| Formula | Space group | Case | Method | Remark | Result |
|---|---|---|---|---|---|
| molybdenum | Im-3m | substitutional Ni on the Mo site at the 1/2⟨111⟩ 71° mixed dislocation, slip vector 1/2⟨111⟩ on (110), line sense along ⟨111⟩, one defect per 8.1 Å of dislocation length | PBEsol | - | nearest-neighbor distance of Ni in the bulk 2.71 Å; net charge on the nickel atom from Löwdin population analysis, in the bulk 0.43 e |
| an extra Ni atom in amorphous Al2O3 | - | charge 0, mean over cells' lowest sites | r2SCAN | this method missed its lab check; a learned potential made the glass | shortest Ni–X distance (X = any atom) 1.86 Å |
| silicon carbide | P63mc | nickel interstitial at the 90-degree Si-core basal-plane Shockley partial, 4H polytype, Burgers vector 1/3⟨1-100⟩, line along ⟨11-20⟩, glide plane (0001), core structure: glide set, with the double-period reconstruction, one defect per 12.3 Å of line | r2SCAN | - | nearest-neighbour distance of Ni in the bulk, charge state 0 1.98 Å; Löwdin charge of Ni in the bulk, charge state 0 0.68 e; V_rel in bulk (charge state 0) 8.6 Å³ |
| cobalt | P63/mmc | Ni_Co at a basal <a>-type edge dislocation, b = 1/3⟨11-20⟩, line direction ⟨1-100⟩, slip plane (0001), one defect per 8.7 Å of dislocation line | RPBE | - | nearest-neighbor distance of Ni in the bulk 2.5 Å; net charge on the nickel atom from Löwdin population analysis, in the bulk 0.23 e; Hirshfeld magnetic moment of Ni in the bulk 0.71 μ_B |
| silicon | Fd-3m | substitutional Ni on the Si site at the interstitial-type Frank partial dislocation, Burgers vector 1/3⟨111⟩, line along ⟨110⟩, fault plane (111), core structure: 5/7 ring, with every atom fourfold, one defect per 15.4 Å of line | r2SCAN | - | nearest-neighbour distance of Ni in the bulk, charge state -1 2.25 Å; Löwdin charge of Ni in the bulk, charge state -1 0.61 e; Hirshfeld magnetic moment of Ni in the bulk in charge state -1 1.00 μ_B |